Calculated properties

c-elemental silicon, Se at a substitutional site complexed with the H interstitial (Se_{Si}–H_{i}), charge +1, atom: Se with 4 Si at 2.44 to 3.15 Å, part of the defect by PBEsol ΔSCF on r2SCAN geometries (remark: such values missed their lab check, which had only other elements; one k-point can split like atoms by about 0.3 eV; less sure, as charge may have moved towards the hole) => Se 3d BE shift referenced to the selenium-on-silicon defect with charge 0 0.46 eV
InGaZnO4 [P2/m], Se on O's site, Ga and Zn ordered in rows, charge +2, on the O site with 2 Ga at 1.90 Å and 2 Zn at 1.99 to 2.34 Å, atom: Se with 1 O at 1.84 Å, 1 Zn at 2.32 Å and 2 Ga at 2.41 to 2.42 Å, part of the defect by HSE06 ΔSCF on r2SCAN geometries (remark: such values missed their lab check, which had only other elements) => Se 3d BE shift referenced to the selenium-on-oxygen defect with charge 0 2.99 eV
amorphous HfO2 on monolayer WSe2, Se atom (bonded to 3 W at 2.50 to 2.55 Å; 3.1 Å from the defect's centre; 1.7 Å into the monolayer WSe2 from the interface) at a Se vacancy (charge -1; spin moment 1 μB; 1.6 Å into the monolayer WSe2 from the interface) in a stack by r2SCAN ΔSCF on HSE06+D3(BJ) geometries (remark: atoms' shifts narrowly missed their lab check; one small model of the interface; the mean of any spin-split line) => change in the same atom's Se 3d binding energy on introducing the defect -0.32 eV
2H-WSe2 [P63/mmc], Cl on Se's site next to a vacancy of Se, 2H polytype, at the measured lattice, charge -1, atom: Se with 3 W at 2.53 to 2.60 Å and 1 Cl at 3.20 Å, 3.2 Å from the defect by HSE06 ΔSCF on r2SCAN geometries (remark: such values missed their lab check, which had only other elements) => ΔBE(Se 3d) vs. defect-free bulk -0.57 eV